Calculated properties

1. NiO (Fm-3m), (001) surface, 6.3 Å film: DFT (PBE) (remark: not the ground state) E_vac − E_F 4.37 eV; vs experiment: NiO (NaCl type, Fm-3m): work function 5.55 eV